DFT results

Interstitial Sn in Sn2O(CN2) [Pccn] (in equilibrium with the phases into which the crystal would decompose) was studied in r2SCAN with HSE06 band edges (remark: further charges may be stable), where its charge-state +4 formation energy (E_F at the VB maximum) equals 1.65 eV, its charge-state +3 formation energy (E_F at the VB maximum) equals 1.27 eV, its charge-state +2 formation energy (E_F at the VB maximum) equals 0.96 eV, its charge-state +1 formation energy (E_F at the VB maximum) equals 1.63 eV, its charge-state 0 formation energy (E_F at the VB maximum) equals 2.14 eV and its charge-state -1 formation energy (E_F at the VB maximum) equals 4.08 eV.
Within r²SCAN, tetragonal Sn3Ru2 (100) (terminated by a half layer of Sn over Sn and 2 Ru) is found to have a work function φ of 4.48 eV.
A random alloy of Al0.633Sc0.367N [P63mc] was studied in r²SCAN, where its average Al–N bond length equals 1.91 Å and its average Sc–N bond length equals 2.08 Å.
Within r2SCAN+rVV10, neutral Va_S in BaS6 [Pbca, no. 61] (S-rich growth conditions, 8c site at fractional coordinates (0.17, 0.2, 0.96)) is found to have an E_f of 0.19 eV.
The (100) surface of arsenopyrite-type RhP2 [P21/c] (ending in P over Rh, from the bulk band edges) was studied in HSE, where its ionization potential (IP) equals 5.46 eV.
The (100) facet of zinkosite (ZnSO4) (terminated by O over S and 3 O, from the bulk band edges) was studied in HSE, where its ionization potential (IP) equals 10.94 eV.
Te_i in ZnCd3Te4 [I-42m, no. 121] (Δμ at the growth limit of lowest defect ΔH_f) was studied in r2SCAN+rVV10 with HSE06 band edges, where its charge-state +2 formation energy (E_F at the VB maximum) equals 1.63 eV, its charge-state +1 formation energy (E_F at the VB maximum) equals 1.47 eV, its charge-state 0 formation energy (E_F at the VB maximum) equals 1.78 eV, its charge-state -1 formation energy (E_F at the VB maximum) equals 4.48 eV and its charge-state -2 formation energy (E_F at the VB maximum) equals 6.07 eV.
Within r2SCAN with HSE06 band edges, Sr on Ag's site in BaAg2S2 [P-3m1] (in the growth that favours it most) is found to have a charge-state +1 formation energy (E_F at the VB maximum) of 0.45 eV and a charge-state 0 formation energy (E_F at the VB maximum) of 2.41 eV.